First-principles data

We ran HSE06 defect energies in mass-action equilibrium on sodium-doped Cu2O with a dopant concentration of 10^15 cm⁻³, annealed at 500 °C after growth at 520 °C, an anion share of 1 and a hydrogen partial pressure of 10^0 bar (remark: hydrogen from H2 or its compound with the anion, whichever gives it the lower chemical potential; an upper limit) and found that its log10 of the compensating charge density in cm⁻³ is 12.

We ran VASP (PBEsol with hybrid band edges) on Nb-doped WS2 (10^20.7 cm⁻³) grown at 900 °C with an anion share of 0.8 (remark: an upper limit) and found that its log10 of the compensating charge density in cm⁻³ is 12.

We ran HSE06 defect energies with mass action on WSe2, doped with 10^20.55 cm⁻³ Nb, grown at 900 °C with anion share 0.5 (remark: an upper limit) and found that its log10 of the compensating charge density in cm⁻³ is 12.

We ran VASP (PBEsol with hybrid band edges) on Ge, doped with 10^19.7 cm⁻³ Ga, grown at 700 °C (remark: an upper limit) and found that its log10 of the compensating charge density in cm⁻³ is 12.